Computed values

r2SCAN+SOC run on Ra2SrSe3 (P-3m1) finished: valence-band spin-orbit splitting ΔSO = 0.47 eV, valence-band spin-splitting energy = 0.00 meV, spin-splitting parameter α of the valence band = 0.00 eV Å, spin splitting of the conduction band = 0.00 meV, CB spin-splitting coefficient α = 0.00 eV Å